Simulation summary

According to r2SCAN, AlB2-type hafnium diboride has a density of states within about 0.2 eV of the Fermi energy of 0.099 states/eV per atom. At the HSE03+SOC level, the (110) surface of MgLaAgIn (F-43m) (12.9 Å film) shows a density of states within about 0.2 eV of the Fermi energy of 0.490 states/eV per atom. According to HSE06, a slab cut parallel to the (11-20) plane of Ag3 Pt1 (~8 Å slab cut parallel to the {110} planes of the cubic parent structure) (remark: doubtful) has a density of states within about 0.2 eV of the Fermi energy of 0.289 states/eV per atom. At the AM05 level, Sr2Pt2In (C2/c) shows a density of states within about 0.2 eV of the Fermi energy of 0.379 states/eV per atom.